When the reaction Rh(CH3C(O)CHC(CH2)O)(C2H4)2* → Rh(C2H4)2* + CH3C(O)CHC(CH2)O* on Rh(211) is calculated with harmonic transition-state theory on optB88-vdW//rev-vdW-DF2 (remark: the same calculation in rev-vdW-DF2 missed its lab check on barriers; a pose with a barely broken bond is lower), the base-10 logarithm of the per-site reverse rate constant in s⁻¹ at 300 °C and unit coverages is 3.0.
We ran harmonic transition-state theory on r2SCAN+rVV10//rev-vdW-DF2 on the reaction CoCp2* → Co(Cp)* + (Cp)* on Al/Co-terminated CoAl(110) (remark: the same calculation in rev-vdW-DF2 missed its lab check on barriers; the energy of spin polarization is rev-vdW-DF2's; the saddle has no imaginary mode on a rigid slab; DFT didn't follow the whole path; the slab's lower magnetic state isn't used) and found that its base-10 logarithm of the per-site reverse rate constant in s⁻¹ at 300 °C and unit coverages is -8.8.
When the dissociation step N2* → 2N* on the silicon-terminated (011) surface of PtSi (indexed with b < a < c) is calculated with harmonic transition-state theory on RPBE//rev-vdW-DF2 (remark: the surface itself rearranges; a structure isn't fully relaxed; a lower minimum than the products' lies just after the saddle; a much lower path may exist), the base-10 logarithm of the per-site reverse rate constant in s⁻¹ at 300 °C and unit coverages is -2.3.
When the reaction RuO3(OH)* → RuO4* + H* on Al-terminated RuAl(100) is calculated with harmonic transition-state theory on RPBE//rev-vdW-DF2 (remark: the surface itself rearranges), the base-10 logarithm of the per-site reverse rate constant in s⁻¹ at 300 °C and unit coverages is 3.1.
When Cl loss from SiCl3I* to give SiCl2I* and Cl* on the Si-terminated (10-11) facet of hexagonal-phase MoSi2 is calculated with harmonic transition-state theory on RPBE//rev-vdW-DF2 (remark: the surface itself rearranges), the base-10 logarithm of the per-site reverse rate constant in s⁻¹ at 300 °C and unit coverages is -1.3 and the log10 γ at 300 °C, γ = reaction probability per gas-surface collision is -17.7.
We ran harmonic transition-state theory on r2SCAN+rVV10//rev-vdW-DF2 on MoO2F2* + B* → MoO2F* + BF* on Mo(110) (remark: the same calculation in rev-vdW-DF2 missed its lab check on barriers; the barrier may be too low, as DFT didn't follow the whole path) and found that its base-10 logarithm of the per-site reverse rate constant in s⁻¹ at 300 °C and unit coverages is 2.3.
We ran harmonic transition-state theory on rev-vdW-DF2 on AlH(CH3)2(ads) + Ti(CH3)Cl3(ads) → AlH(CH3)2Cl(ads) + Ti(CH3)Cl2(ads) on Al-terminated γ-TiAl(110) (remark: this method missed its lab check on barriers; a bond is so stretched that an adsorbate may be little more than its pieces) and found that its base-10 logarithm of the per-site reverse rate constant in s⁻¹ at 300 °C and unit coverages is 7.5.
We ran harmonic transition-state theory on r2SCAN+rVV10//rev-vdW-DF2 on the surface reaction AlH(N(CH3)3)(ads) → Al(N(CH3)3)(ads) + H(ads) on Ni(111) (remark: the same calculation in rev-vdW-DF2 missed its lab check on barriers) and found that its base-10 logarithm of the per-site reverse rate constant in s⁻¹ at 300 °C and unit coverages is 11.4.
When the reaction SiH2Cl2* → SiHCl2* + H* on Si-terminated CoSi2(111) precovered with 6.3 CH2CHCH2 per nm² (1.12 nm² cell) is calculated with harmonic transition-state theory on rev-vdW-DF2 (remark: this method missed its lab check on clean surfaces' barriers; the surface itself rearranges; an adsorbed state may be short-lived; the search may have missed a lower arrangement of the layer; the barrier may be too low, as DFT didn't follow the whole path; a lower path may have been missed), the base-10 logarithm of the per-site reverse rate constant in s⁻¹ at 300 °C and unit coverages is 5.2.
We ran harmonic transition-state theory on rev-vdW-DF2 on *RuOF → *RuO + *F on Ru(0001) predosed with zinc to 13.8 atoms nm⁻² (1.02 nm² cell) (remark: this method missed its lab check on clean surfaces' barriers; the surface itself rearranges) and found that its base-10 logarithm of the per-site reverse rate constant in s⁻¹ at 300 °C and unit coverages is 6.7.
When Al(C2H5)3(a) → Al(C2H5)2(a) + C2H5(a), IrAl(110), Al/Ir termination is calculated with harmonic transition-state theory on optB88-vdW//rev-vdW-DF2 (remark: the same calculation in rev-vdW-DF2 missed its lab check on barriers; it probably has a faster way to split; no saddle, as the path falls straight to the products), the base-10 logarithm of the per-site reverse rate constant in s⁻¹ at 300 °C and unit coverages is 9.7 and the log10 γ at 300 °C, γ = reaction probability per gas-surface collision is 0.0.
We ran harmonic transition-state theory on optB88-vdW//rev-vdW-DF2 on SiFI2* dissociation to SiFI* + I* on Ni-terminated δ-Ni2Si(100) (cell axes ordered b < a < c) (remark: the same calculation in rev-vdW-DF2 missed its lab check on barriers; an adsorbate has partly split; no saddle, as the path falls straight to the products) and found that its base-10 logarithm of the per-site reverse rate constant in s⁻¹ at 300 °C and unit coverages is 6.6.
We ran harmonic transition-state theory on r2SCAN+rVV10//rev-vdW-DF2 on the reaction Al(EtCp)I* → Al(EtCp)* + I* on Al/Ni-terminated NiAl(110) (remark: the same calculation in rev-vdW-DF2 missed its lab check on barriers; no saddle was found on the path) and found that its base-10 logarithm of the per-site reverse rate constant in s⁻¹ at 300 °C and unit coverages is 6.7.
We ran harmonic transition-state theory on RPBE//rev-vdW-DF2 on the reaction SiH3OC(CH3)(CHC(CH3)(O))* → SiH2OC(CH3)(CHC(CH3)(O))* + H* on Ir(111) (remark: a pose with a barely broken bond is lower; the barrier may be far too high, as the path may not begin at the reactant's lowest pose; it probably has a faster way to split; no saddle was found on the path; further bonds break past the saddle) and found that its base-10 logarithm of the per-site reverse rate constant in s⁻¹ at 300 °C and unit coverages is -0.8.
When SiClN(C(CH3)(NCH(CH3)2))(CH(CH3)2)* → SiN(C(CH3)(NCH(CH3)2))(CH(CH3)2)* + Cl* on the Ni/Si-terminated NiSi(111) surface is calculated with harmonic transition-state theory on r2SCAN+rVV10//rev-vdW-DF2 (remark: the same calculation in rev-vdW-DF2 missed its lab check on barriers), the base-10 logarithm of the per-site reverse rate constant in s⁻¹ at 300 °C and unit coverages is 0.9.
We ran harmonic transition-state theory on optB88-vdW//rev-vdW-DF2 on cleavage of bromine from surface-bound WBr5, with WBr4 and Br both staying adsorbed, on tetragonal WSi2(112) terminated by silicon (remark: the same calculation in rev-vdW-DF2 missed its lab check on barriers; the surface itself rearranges; the barrier may be too low, as DFT didn't follow the whole path) and found that its base-10 logarithm of the per-site reverse rate constant in s⁻¹ at 300 °C and unit coverages is 5.5.
When the splitting of adsorbed SiBrI3 into adsorbed SiBrI2 and one iodine adatom on the silicon-terminated (210) face of TiSi (axis lengths b < c < a) is calculated with harmonic transition-state theory on rev-vdW-DF2 (remark: this method missed its lab check on barriers; it probably has a faster way to split; further bonds break past the saddle), the base-10 logarithm of the per-site reverse rate constant in s⁻¹ at 300 °C and unit coverages is 3.8 and the log10 γ at 300 °C, γ = reaction probability per gas-surface collision is 0.0.
We ran harmonic transition-state theory on RPBE//rev-vdW-DF2 on the loss of one H atom from adsorbed CH3C(CH2)CH3 to the N/Ti-terminated TiN(100) surface, leaving CH3C(CH2)CH2* and H* and found that its base-10 logarithm of the per-site reverse rate constant in s⁻¹ at 300 °C and unit coverages is 5.9 and its log10 γ at 300 °C, γ = reaction probability per gas-surface collision is -18.3.
When the reaction CH2NH2* → CHNH2* + H* on Si-terminated TaSi2(10-12) is calculated with harmonic transition-state theory on RPBE//rev-vdW-DF2 (remark: the surface itself rearranges), the base-10 logarithm of the per-site reverse rate constant in s⁻¹ at 300 °C and unit coverages is 6.4.
We ran harmonic transition-state theory on rev-vdW-DF2 on the reaction CH3CCH* → CH3CC* + H* on Al-terminated θ-CuAl2(001) (remark: this method missed its lab check on barriers; the surface itself rearranges) and found that its base-10 logarithm of the per-site reverse rate constant in s⁻¹ at 300 °C and unit coverages is 8.2.
When SiH3SiH2SiH2(a) → SiH3SiH2(a) + SiH2(a), CoSi(100), Co/Si termination is calculated with harmonic transition-state theory on optB88-vdW//rev-vdW-DF2 (remark: the same calculation in rev-vdW-DF2 missed its lab check on barriers; only an estimate, as no saddle converged), the base-10 logarithm of the per-site reverse rate constant in s⁻¹ at 300 °C and unit coverages is 8.8.
When H transfer from adsorbed SiH3OC(CH3)(CHC(CH3)(O)) to the Si-terminated (011) surface of MnP-type RhSi (lattice constants b < a < c) to form SiH2OC(CH3)(CHC(CH3)(O))* and H* is calculated with harmonic transition-state theory on r2SCAN+rVV10//rev-vdW-DF2 (remark: the same calculation in rev-vdW-DF2 missed its lab check on barriers; the saddle is mainly another motion than the bond's breaking), the base-10 logarithm of the per-site reverse rate constant in s⁻¹ at 300 °C and unit coverages is -2.5 and the log10 γ at 300 °C, γ = reaction probability per gas-surface collision is 0.0.
When *SiH2F2 → *SiH2F + *F on C54-TiSi2(111) (Si-terminated) is calculated with harmonic transition-state theory on RPBE//rev-vdW-DF2, the base-10 logarithm of the per-site reverse rate constant in s⁻¹ at 300 °C and unit coverages is 6.2 and the log10 γ at 300 °C, γ = reaction probability per gas-surface collision is -13.0.
We ran harmonic transition-state theory on rev-vdW-DF2 on the reaction Mo((CH3)3CNH)((CH3)3CN)(NH)* + H* → Mo((CH3)3CN)(NH)* + (CH3)3CNH2* on Mo/N-terminated β-Mo2N(001) (remark: this method missed its lab check on barriers; the program warned about an electronic state) and found that its base-10 logarithm of the per-site reverse rate constant in s⁻¹ at 300 °C and unit coverages is 0.0.